Simulation summary

| Formula | Symmetry | Case | Method | Result |
|---|---|---|---|---|
| Ag3Sc2InSe6 | C2/m | - | DFT (PBEsol) | formation energy -0.74 eV/atom |
| Ba2RuRhGe2 | P-4m2 | +1% axial strain in the [100] direction | PBEsol+DMFT | largest lasting moment of a d shell in the paramagnet 0.055 μB; largest instantaneous moment of a d shell 1.431 μB; mass enhancement of the quasiparticles 1.042 |